Crystal	System	Method	Remark	Local s spin magnetization inside the PAW sphere [electrons]	p-projected spin density integrated over the atomic PAW sphere [electrons]
a-InGaZnO4 (low density, 5.53 g/cc)	O atom (neighbours Ga at 1.83 Å (which has 4 O), Zn at 2.05 Å (4 O), In at 2.31 Å (4 O), In at 2.60 Å (6 O); 3.31 Å from the defect) at an O vacancy holding one H (charge 0; as H on metal; the missing O was bonded to 2 In and 1 Ga; nearest metals In at 1.7 Å, In at 2.1 Å, Ga at 2.9 Å, Zn at 3.0 Å and Ga at 3.1 Å)	HSE06 on r²SCAN geometries	a learned potential made the glass; it may ionize in a larger cell; this form is never the stable one in HSE06	0.006	0.040